{"compound": "AgClH2O", "space_group": "Cmcm", "method": "PBE", "remark": "doubtful: it includes the strain energy of another functional's geometry", "ΔHf [eV/atom]": -0.7}